First-principles data

Crystal	Symmetry	Case	Theory	Remark	Result
m-zirconium oxide	-	Tc substitutional on Zr (TcZr), total magnetic moment 2 μB for q = -1 and 1 μB for q = -2	r²SCAN	the spin is unsure; such barriers missed their lab check, and real ones can be far lower	ΔEb for electron capture, q = -1 (classical, from potential energy curves along the configuration coordinate) 0.08 eV; nonradiative electron capture barrier in the Marcus approximation, charge state -1 before capture 0.08 eV
amorphous In-Ga-Zn-O (In:Ga:Zn = 1:3:2)	-	Zn atom (bonded to 3 O; to 4 O without the defect; 1.77 Å from the defect) at an O vacancy (charge 0; the missing O was bonded to 1 In and 2 Zn; nearest metals Zn at 1.8 Å, In at 1.8 Å, Zn at 1.8 Å, In at 3.4 Å and In at 3.4 Å)	LAK on r²SCAN geometries	such values missed their lab check; a learned potential made the glass	nuclear quadrupole coupling constant C_Q of ⁶⁷Zn -15.3 MHz
2H-stacked MoTe₂ (P63/mmc) in which osmium substitutes for 4.17% of the molybdenum atoms (impurity density 5.4×10²⁰ cm⁻³)	-	bulk layered host, neutral dopants in periodic supercell geometry, lattice held at undoped r2SCAN+rVV10 values, site sym. mm2, w/o SOC	r²SCAN on r²SCAN+rVV10 geometries	not checked against measurements; other states lie between the host-like edges	computed ΔEg on doping (host-like band edges) 0.052 eV
α-cristobalite SiO2(101) with 4.9 single silanols per nm²	-	reaction O-Cr(acac)2* + H2O → O-Cr(OH)(acac)* + Hacac (co-reactant's ligand exchange; following O-H* + Cr(acac)3 → O-Cr(acac)2* + Hacac; the grafted Cr is bonded to one O and one OH of the surface), 1.63 nm² cell	RPBE//r²SCAN+rVV10	r2SCAN+rVV10 missed its lab check on barriers; a lower path may exist; the path ends above the lowest product, and the step's own rise may be far lower; the saddle may be that of another motion	max(Ej − Ei) over all states i and later states j of the reaction path, including the desorbed state 1.44 eV
amorphous InGaZnO4 with 6.9 OH per nm²	-	band of the O-H stretch of weakly hydrogen-bonded OH bonded to two Zn (one mode per cell) at the reacting site before the step O-H* + O-SiH3* → (O)2SiH2* + H2 (earlier: SiH3(NiPr2) binds at O-H and loses NiPr2 as HNiPr2), 1.2 nm² cell	PBEsol	not checked against measurements; one small patch, and a learned potential made the glass; rough, from few k-points	per-cell infrared absorption intensity summed over x and y in the surface plane 410 km/mol
rock salt AlN with Mg on 18.8% of the cation sites and compensating vacancies on 6.25% of the N sites	-	stress-free, one quasi-random Al39Mg9N45 cell	LDA	the same calculation in r2SCAN+rVV10 missed its lab check	energy relative to the wurtzite phase 55.5 meV per formula unit
gold	Fm3̄m	isolated 1.19 nm thick (111) slab, 5-atomic-layer slab, ordered H adsorption on the top side at a coverage of 6.8 × 10¹⁴ atoms/cm²	RPBE on rescaled r²SCAN geometries	-	Fermi-level DOS normalized per conductor atom 0.304 states/(eV atom)
the reaction PF3* → PF2* + F* on Co/Si-terminated CoSi2(110)	-	-	r²SCAN+rVV10//rev-vdW-DF2	not checked against measurements	reaction energy for separately adsorbed reactants and products 0.01 eV
bare amorphous Al2O3	-	surface Al atom (bonded to 3 O, and to S of the adsorbate; 0.2 Å below the adsorbate-free surface's top heavy atom) beside intact adsorbed EtSH, coverage 0.90 per nm²	PBEsol ΔSCF on r²SCAN+rVV10 geometries	its lab check passed, but had no case like this; one small patch, and a learned potential made the glass; at best metastable, as a reacted form is lower	XPS chemical shift of Al 2p3/2 from the substrate component -0.61 eV
Mo(110)-(2×1) with 0.5 ML of O in threefold hollow sites	-	surface Mo atom (bonded to O, H and 10 Mo; 1.2 Å below the adsorbate-free surface's top heavy atom; one of 2 alike) beside reacted SiH2(NHtBu)2 (split into C8H21N2Si (on O) and H (on Mo)), surface coverage 0.55 nm⁻²	RPBE ΔSCF on r²SCAN+rVV10 geometries	its lab check passed, but had no case like this; other products may be lower	Mo 3d5/2 BE (vs. EF, one-point calibration to experiment) 227.95 eV; XPS chemical shift of Mo 3d5/2 from the substrate component 0.06 eV
ZrO₂, tetragonal, S.G. P42/nmc, cation sites 3.12% Y and 3.12% V	-	zero stress, one Zr₃₀YVO₆₄ special quasirandom structure (SQS)	HSE06 on r²SCAN+rVV10 geometries	not checked against measurements	computed E_gap (counting any defect levels) 4.13 eV
wurtzite gallium(III) nitride	P6₃mc	N–Sc complex (Nᵢ–Sc(Ga)), charge +2, spin 1/2, about Cs symmetry, nucleus: Ga with 4 N at 1.91 to 2.01 Å, 4.54 Å from the atom with the most spin, mean of 2 alike	HSE06	the sign means little, as η is near 1	⁶⁹Ga quadrupole coupling constant 19.8 MHz; nuclear quadrupole coupling asymmetry η 0.99